First-principles data

HSE06 gives monoclinic HfO2 (space group P21/c) (+3% shear strain between [010] and [001]) an electron effective mass of 1.37 m_0. HLE16 predicts that Ca3Sc4O9 (space group #146) has an electron effective mass of 2.25 m_0. optB88-vdW gives MgY2Te4 (space group #166) an electron effective mass of 0.39 m_0. PBEsol+D3 gives BaSrTl2I6 (space group R3) (+4.5% uniaxial strain along [0001], other dimensions held) (remark: doubtful: it relaxed to a cell whose proportions differ from the given one's by over 8%) an electron effective mass of 0.85 m_0.